Calculated properties

Within DFT-r2SCAN, LaZrSbO6 (P312, No. 149) (remark: without LO-TO splitting) is found to have a highest zone-center phonon frequency of 658 cm⁻¹.